Calculated properties

Q: What does PBEsol give for tetragonal AgSn₄Sb₅(100) (I4/mmm) (8.5 Å thick film) (remark: doubtful: this method may have relaxed the cell to another structure than the given one)?
A: The E_surf is 0.41 J m⁻².

Task: estimate the r2SCAN result for Mo substituting for Sb in Zr5Sb3S (P63/mcm) (1 in 12).
Answer: cell length a 8.473 Å, c 6.048 Å, average distance from the dopant site to its 13 nearest neighbors 3.167 Å and relative change in volume per atom -0.369 %

Task: estimate the LDA result for Cd substituting for Pb in PbO2 (Pnma) (6.25% Cd).
Answer: average DOS within approximately ±0.4 eV of the Fermi level 0.687 states/eV per atom

Task: estimate the HSE06 result for a neutral O vacancy in Sr3InO (Pm-3m) (40-atom cell, from the pure elements) (remark: doubtful: it includes the strain energy of another functional's geometry).
Answer: E_f 5.88 eV

Task: estimate the r2SCAN result for MgZr2Au3 (P4/mmm).
Answer: ΔH_f -0.57 eV atom⁻¹

Task: estimate the MACE-MPA-0 (machine-learned potential) result for the point defect Vac_Sr (q = 0) in tetragonal SrZn₂AlSi (I4mm) (25-atom cell, μ_i = μ_i(pure element)).
Answer: E_f 2.85 eV

Q: What does r2SCAN give for triclinic RbSb₂Se₄(001) (P1̄) (9.3 Å thick film)?
A: The EA is 3.29 eV.

Q: What does LDA give for the point defect Se_Te (q = 0) in tetragonal Zn₄Se₃Te (I4̄2m) (32-atom cell, μ_i = μ_i(pure element)) (remark: doubtful: it includes the strain energy of another functional's geometry)?
A: The E_f is -0.45 eV.